DFT results

Task: estimate the PBEsol molecular dynamics result for one impact of a neutral 25 eV Kr atom on Cl/Si(100)-(2×1) (two Cl per dimer, one on each atom) (impinging along the normal, aimed 0.1 Å from the highest Si, with the line 0.75 Å from an Cl atom 1.9 Å over the top and 0.10 Å from an Si atom in the top level, surface at 0 K) (remark: not checked against measurements; one trajectory, not a mean).
Answer: max. Kr depth relative to the highest host atom (positive below, negative above) -0.15 Å and maximum kinetic energy of any recoiling slab atom 13.84 eV